Calculated properties

compound	symmetry	system	functional	remark	result
yttrium rhodium boride YRh3B2	#191	substitutional S on the B site (S_B), 1 in every 12 substituted	DFT (PBEsol)	-	energy of substitution 0.03 eV
SnPtS4	P3m1	neutral Pt vacancy, 24-atom cell, from the pure elements	rev-vdW-DF2	-	E_f 3.67 eV
WPt6Ag intermetallic	#123	neutral W-site vacancy (V_W), 32-atom host supercell	MS-B86bl	-	density of electronic states g(E) within roughly 0.4 eV on either side of the Fermi level 0.771 states/eV per atom
indium gallium aluminum antimonide In2GaAlSb4	#6	neutral Al-site vacancy (V_Al) (site 2 of 2), 32-atom host supercell	DFT (r2SCAN)	-	avg. 1NN radial relaxation around the defect (+ outward, − inward) -0.205 Å; maximum host-atom displacement 0.466 Å
Sn3GeSe4	#6	substitutional Te on the Se site (Te_Se) (site 1 of 4), 1 in every 16 substituted	rVV10	-	energy of substitution 0.35 eV
Mn4NiPd5Cu2 intermetallic	#139	-	MACE-MPA-0 (machine-learned potential)	-	Hill shear modulus 35.04 GPa; VRH-averaged elastic modulus E 97.32 GPa; ω_max(Γ) of the simulation cell 222.9 cm⁻¹; VRH Poisson's ratio 0.389; polycrystalline longitudinal elastic wave velocity v_l 4.614 km/s; transverse elastic wave velocity in the polycrystal 1.970 km/s
cobalt nickel silicide CoNiSi	#62	substitutional Pd on the Si site (Pd_Si), 1 in every 8 substituted	DFT (PBEsol)	-	density of electronic states g(E) within roughly 0.4 eV on either side of the Fermi level 0.910 states/eV per atom; spin polarization P close to the Fermi level -24.53 %; total spin magnetic moment of the cell 5.074 μ_B; highest spin magnetic moment among all atomic sites 0.762 μ_B
lithium barium phosphide LiBaP	#194	(11-20) surface, 11.2 Å slab	PBEsol+D3(BJ)	-	ionization potential 3.06 eV
Rh2Pt7 intermetallic	#162	neutral Rh-site vacancy (V_Rh), 27-atom host supercell	OFR2	-	density of electronic states g(E) within roughly 0.4 eV on either side of the Fermi level 1.526 states/eV per atom
Ni15SiAl16	#225	-	LDA (VWN)	-	density of electronic states g(E) within roughly 0.4 eV on either side of the Fermi level 0.366 states/eV per atom
lithium calcium silver arsenide Li2CaAg2As2	#166	(11-20) surface, 11.0 Å slab	hybrid DFT (HSE06)	-	ionization potential 4.49 eV
FeCo3Ni2 intermetallic	#12	(100) surface, 10.4 Å slab	DFT (PBEsol)	-	workfunction 4.80 eV
HfTi3Si2C6	#156	substitutional Zr on the Hf site (Zr_Hf), 1 in every 4 substituted	DFT (r2SCAN)	-	calculated largest spacing between adjacent energy levels near the Fermi level 1.063 eV; calculated occupied-unoccupied gap 1.063 eV
BaZn intermetallic	#221	(110) surface, 22.6 Å slab	vdW-DF3-opt1	-	density of electronic states g(E) within roughly 0.2 eV on either side of the Fermi level 0.897 states/eV per atom
Al6NP4As	#6	neutral Al-site vacancy (V_Al) (site 4 of 6), 48-atom simulation cell, with respect to the elemental phases	hybrid DFT (HSE06)	doubtful: it includes the strain energy of another functional's geometry	E_f 5.24 eV
TaNbSn4 intermetallic	#97	-	PET-OMat-S (machine-learned potential)	-	compression modulus 87 GPa
InGa5P4As2	#8	neutral Ga-site vacancy (V_Ga) (site 3 of 5), 36-atom simulation cell, with respect to the elemental phases	r2SCAN+D3(BJ)-ATM	doubtful: it includes the strain energy of another functional's geometry	E_f 4.20 eV
Co4Ni6CuRu intermetallic	#139	-	PBEsol+DMFT	-	largest local d moment surviving at long times in the paramagnet 1.185 μ_B; max. d-shell μ_inst 1.721 μ_B; quasiparticle mass enhancement factor m*/m_b 2.516
Chevrel phase CaMo6Se8	-	substitutional Te on the Se site (Te_Se) (next to 1 Ca and 3 Mo), 1 in every 16 substituted	DFT (r2SCAN)	-	lattice parameter along the a axis 9.618 Å; cell length c 12.06 Å; mean distance between the dopant and its 4 nearest neighbours 2.747 Å; change in average atomic volume 1.354 %
FePt2Au intermetallic	#166	-	hybrid DFT (HSE06)	doubtful: the run may have ended in a false, metastable or unconverged electronic or spin state	density of electronic states g(E) within roughly 0.2 eV on either side of the Fermi level 0.459 states/eV per atom; spin polarization P close to the Fermi level -41.44 %; highest spin magnetic moment among all atomic sites 3.519 μ_B
Mg2CdHgTe4	P3m1	Bi substituting for Hg, 1 in 4	DFT (LDA)	doubtful: the moment doesn't fit the electron count, so bands are partly filled on this k-mesh	calculated largest spacing between adjacent energy levels near the Fermi level 0.430 eV; calculated occupied-unoccupied gap 0.000 eV
MgNiAu6	P4/mmm	Al substituting for Mg, 1 in 4	r2SCAN+SOC	doubtful: it includes the strain energy of another functional's geometry	energy of substitution 0.77 eV
indium gallium aluminum antimonide InGa2Al3Sb6	#8	substitutional Si on the Ga site (Si_Ga) (site 2 of 2), 1 in every 6 substituted	mBEEF	doubtful: it includes the strain energy of another functional's geometry	energy of substitution 1.35 eV
In2Ti2O7	C2/m	(110) surface, 15.6 Å film	DFT (PBEsol)	-	ionization potential 7.11 eV